Simulation summary

According to RPBE//rev-vdW-DF2, *CCHCHO → *CCHCO + *H over Ru(0001) has an activation energy (E_a) relative to the adsorbed reactant state of 0.50 eV.

At the r2SCAN + SOC level, HfMo2 in P63/mmc, no. 194 (relaxed using the r2SCAN functional) shows a Fermi velocity averaged over the Fermi surface of 4.94 ×10⁵ m/s.

At the transition-state theory on ωB97M(2)//PBE0-D3(BJ) level, the gas-phase reaction SiMe2(OMe)2 + HF → SiMeF(OMe)2 + CH4 (remark: not checked against measurements; the barrier from the reactants' complex may be much higher) shows a log10 of the rate per molecule in s⁻¹ at a co-reactant partial pressure of 100 Pa and 200 °C of -12.9, a log10 of the rate per molecule in s⁻¹ at a co-reactant partial pressure of 100 Pa and 300 °C of -10.3 and a log10 of the rate per molecule in s⁻¹ at a co-reactant partial pressure of 100 Pa and 400 °C of -8.4.

At the r2SCAN + SOC level, ScGe in Cmcm, no. 63 (r2SCAN-optimized geometry with lattice parameters c < a < b) shows a ballistic conductance per unit area across the (111) plane of 0.562 ×10¹⁵ S/m².